Compound	Case	Theory	Remark	Result
Ge substituting for W in amorphous Ta40W35Si25	site-averaged	r2SCAN meta-GGA	not checked against measurements; a learned potential made the glass; only 2 sites gave a value	substitution energy relative to bulk Ge and bulk W 0.41 eV
Sc in place of one Al atom 2.7 Å below the Al-terminated γ-TiAl(110) surface	indices of the four-atom cell	BEEF-vdW on rescaled rev-vdW-DF2 geometries	the same calculation in rev-vdW-DF2 missed its lab check on pure metals	formation energy of substitutional Sc on the Al site (referenced to the elemental solids) 1.50 eV; segregation energy ΔE_seg referenced to a like site 5.5 Å beneath the surface (negative values favour this site) -0.05 eV
Ir in place of one Si atom 3.2 Å below the Si-terminated Mo3Si(110) surface	-	r2SCAN+rVV10 on rescaled rev-vdW-DF2 geometries	the same calculation in rev-vdW-DF2 missed its lab check on pure metals	formation energy of substitutional Ir on the Si site (referenced to the elemental solids) 1.14 eV
Nb substituting for Ta in amorphous TaC	site-averaged	r2SCAN meta-GGA	not checked against measurements; a learned potential made the glass	substitution energy relative to bulk Nb and bulk Ta -0.07 eV
single Sc_Si defect 0.5 Å beneath the Si-terminated t-WSi2(112) surface	Sc does not stay on-site when relaxed	RPBE on rescaled rev-vdW-DF2 geometries	the same calculation in rev-vdW-DF2 missed its lab check on pure metals	formation energy of substitutional Sc on the Si site (referenced to the elemental solids) -0.76 eV; segregation energy ΔE_seg referenced to a like site 4.4 Å beneath the surface (negative values favour this site) -1.88 eV
Sc in place of one Si atom 4.4 Å below the Si-terminated tetragonal MoSi2(112) surface	-	BEEF-vdW on rescaled rev-vdW-DF2 geometries	the same calculation in rev-vdW-DF2 missed its lab check on pure metals	formation energy of substitutional Sc on the Si site (referenced to the elemental solids) 0.90 eV
single Hf-for-Si substitution 5.4 Å under the terminating Sc plane of ScSi(010)	axes c < a < b	r2SCAN+rVV10 on rescaled rev-vdW-DF2 geometries	the same calculation in rev-vdW-DF2 missed its lab check on pure metals; run without spin, though it may be magnetic	formation energy of substitutional Hf on the Si site (referenced to the elemental solids) 4.02 eV
Si in place of one Ni atom 4.3 Å below the Al-terminated NiAl(100) surface	-	r2SCAN+rVV10 on rescaled rev-vdW-DF2 geometries	the same calculation in rev-vdW-DF2 missed its lab check on pure metals; the clean slab may be magnetic	ΔE for host + Si(s) → host with Si replacing one Ni + Ni(s, ferromagnetic) 2.34 eV
Sc in place of one Ta atom 0.9 Å below the N-terminated ε-TaN(10-11) surface	-	RPBE on rescaled rev-vdW-DF2 geometries	the same calculation in rev-vdW-DF2 missed its lab check on pure metals	formation energy of substitutional Sc on the Ta site (referenced to the elemental solids) -1.02 eV; segregation energy ΔE_seg referenced to a like site 3.3 Å beneath the surface (negative values favour this site) -0.65 eV
Ir in place of one Zr atom 4.3 Å below the Si-terminated ZrSi2(021) surface	axes c < a < b	RPBE on rescaled rev-vdW-DF2 geometries	the same calculation in rev-vdW-DF2 missed its lab check on pure metals	formation energy of substitutional Ir on the Zr site (referenced to the elemental solids) 2.75 eV; segregation energy ΔE_seg referenced to a like site 4.6 Å beneath the surface (negative values favour this site) 0.13 eV
Re substituting for Ta in amorphous Ru37Ta37N26	site-averaged	r2SCAN meta-GGA	not checked against measurements; a learned potential made the glass; only 2 sites gave a value	substitution energy relative to bulk Re and bulk Ta 2.10 eV
Nb_Co defect 4.1 Å beneath the Al/Co-terminated (110) surface of CoAl	-	BEEF-vdW on rescaled rev-vdW-DF2 geometries	the same calculation in rev-vdW-DF2 missed its lab check on pure metals	ΔE for host + Nb(s) → host with Nb replacing one Co + Co(s, ferromagnetic) 2.68 eV
Hf substituting for Ti in amorphous Ti42Si8N50	site-averaged	r2SCAN meta-GGA	not checked against measurements; a learned potential made the glass	substitution energy relative to bulk Hf and bulk Ti 0.11 eV
P in place of one Si atom 3.4 Å below the Si/Ti-terminated TiSi(210) surface	axes b < c < a	r2SCAN+rVV10 on rescaled rev-vdW-DF2 geometries	the same calculation in rev-vdW-DF2 missed its lab check on pure metals	energy change on replacing one silicon atom with phosphorus drawn from gaseous PH3 less 3/2 H2, the removed atom going to solid silicon -0.77 eV; segregation energy ΔE_seg referenced to a like site 5.0 Å beneath the surface (negative values favour this site) -0.07 eV
Ru in place of one Al atom in the top plane of the Al/Ru-terminated RuAl(110) surface	-	BEEF-vdW on rescaled rev-vdW-DF2 geometries	the same calculation in rev-vdW-DF2 missed its lab check on pure metals	formation energy of substitutional Ru on the Al site (referenced to the elemental solids) 2.10 eV
Re substituting for Ta in amorphous Ta39Al14N47	site-averaged	PBEsol on r2SCAN geometries	not checked against measurements; a learned potential made the glass	substitution energy relative to bulk Re and bulk Ta 2.20 eV
Be substituting for Ti in amorphous Ti35Al15N50	site-averaged	PBEsol on r2SCAN geometries	not checked against measurements; a learned potential made the glass	substitution energy relative to bulk Be and bulk Ti 1.63 eV
Zn_Si defect 1.6 Å beneath the Ni/Si-terminated (010) surface of NiSi	lattice parameters b < a < c	BEEF-vdW on rescaled rev-vdW-DF2 geometries	the same calculation in rev-vdW-DF2 missed its lab check on pure metals	formation energy of substitutional Zn on the Si site (referenced to the elemental solids) 0.78 eV; segregation energy ΔE_seg referenced to a like site 5.0 Å beneath the surface (negative values favour this site) 0.11 eV
Nb substituting for W in amorphous W36Si14N50	site-averaged	PBEsol on r2SCAN geometries	not checked against measurements; a learned potential made the glass	substitution energy relative to bulk Nb and bulk W -1.19 eV
Ir in place of one Si atom 0.3 Å below the Si-terminated C49-TiSi2(021) surface	axes a < c < b	BEEF-vdW on rescaled rev-vdW-DF2 geometries	the same calculation in rev-vdW-DF2 missed its lab check on pure metals; the real surface would probably be partly covered by its own adatoms	formation energy of substitutional Ir on the Si site (referenced to the elemental solids) 0.07 eV; segregation energy ΔE_seg referenced to a like site 5.1 Å beneath the surface (negative values favour this site) -0.12 eV
H in place of one Ir atom 0.6 Å below the Si-terminated IrSi(011) surface	axes b < a < c, H sits at the side of the vacancy, whose formation is included	BEEF-vdW on rescaled rev-vdW-DF2 geometries	the same calculation in rev-vdW-DF2 missed its lab check on pure metals; metastable, as the impurity lies lower away from the site	defect formation energy of substitutional H at Ir site, referenced to gaseous ½ H2 and elemental solid Ir 1.99 eV; segregation energy ΔE_seg referenced to a like site 3.5 Å beneath the surface (negative values favour this site) 0.10 eV